Calculated properties

Calculations on Al3P2As (P3m1) with PBE yield a minimum optical phonon frequency ω_min at the Γ point (imaginary modes negative) of 78.62 cm⁻¹, a relative permittivity εr (electronic contribution, averaged over directions) of 8.567, an orientationally averaged refractive index in the long-wavelength limit of 2.927 and a linear birefringence (e-ray index minus o-ray index) of -0.002. With SevenNet-l3i5 (machine-learned potential), we obtain for ruthenium aluminide (No. 187) a minimum optical phonon frequency ω_min at the Γ point (imaginary modes negative) of 226.8 cm⁻¹. With PBEsol, we obtain for wurtzite BeO (P63mc) (+1.6% uniaxial strain along [0001], other dimensions held) a minimum optical phonon frequency ω_min at the Γ point (imaginary modes negative) of 319.6 cm⁻¹ and a relative permittivity εr (electronic contribution, averaged over directions) of 3.131. In experiments on unstrained BeO (wurtzite, P63mc), the electronic permittivity is 2.95. With PET-OMAD-S (machine-learned potential), we obtain for ZrHfC2 (R-3m) a minimum optical phonon frequency ω_min at the Γ point (imaginary modes negative) of 151.3 cm⁻¹.